Calculated properties

Calculations on KSnIO6 [P312] with DFT (r2SCAN) yield a r2SCAN band gap without spin-orbit coupling of 3.10 eV. With DFT (r2SCAN), we obtain for monoclinic Cr4Mn2Ga3N3 [C2/c] a NN Cr–N separation of 1.98 Å, a NN Mn–N separation of 2.10 Å and a NN Mn–Ga separation of 2.66 Å.